Crystal  Space group  Case  Functional  Remark  Result
Mn2Fe3Al4(10-10) surface  P-3m1  14.1 Å slab  LDA  -  work function 4.45 eV
ilmenite NiTiO3  R-3  Sn substituting for Ni, 25% Sn  HSE06  not the ground state  computed widest gap near the Fermi level 2.421 eV; computed gap between filled and empty levels 2.421 eV; net spin moment of the cell 6 μB; largest spin moment on one atom 1.755 μB
ZrSeTe  P21/m  sheet, 1L nanosheet  rVV10  -  energy of formation -0.96 eV per atom
Hf4CN3(10-10) surface  P-3m1  13.6 Å slab  r²SCAN+SOC  -  density of states within about 0.2 eV of the Fermi level 0.259 states/eV per atom